Within r²SCAN, an In atom (neighbours O at 2.09, 2.15, 2.17 and 2.19 Å; nearest metal Zn at 2.91 Å; 2.23 Å from the defect) at an O vacancy (charge +1; the missing O was bonded to 1 In, 1 Ga and 1 Zn; nearest metals Ga at 1.7 Å, In at 2.2 Å, Zn at 3.0 Å, Zn at 3.4 Å and Zn at 3.8 Å) in reduced-density amorphous InGaZnO4 (ρ = 5.24 g cm⁻³) (remark: a learned potential made the glass; this form is never the stable one in HSE06) is found to have a net s spin on the atom (in its PAW sphere) of 0.018 electrons, a net p spin on the atom (in its PAW sphere) of 0.031 electrons and a net d spin on the atom (in its PAW sphere) of 0.013 electrons.